Within DFT-HSE06, ZnTiO3 (zinc metatitanate) (R-3c) is found to have an electronic permittivity of 5.47, a refractive index of 2.34, a birefringence of 0.009, a reflectance below the gap of 0.161 and an electronic polarisability of 7.31 Å³ per formula unit.
Holes in SiP2O7 (P21/c) was studied in r2SCAN + SOC, where its Seebeck coefficient at 300 K (doping 1e+18 per cm³) equals 649 μV/K, its Seebeck coefficient at 300 K (doping 1e+19 per cm³) equals 451 μV/K, its Seebeck coefficient at 300 K (doping 1e+20 per cm³) equals 256 μV/K and its Seebeck coefficient at 300 K (doping 1e+21 per cm³) equals 88 μV/K.